Calculated properties

With r2SCAN, we obtain for a neutral P vacancy in AgCu2PS4 (Pmn21) (P-rich) a defect formation energy of 3.18 eV.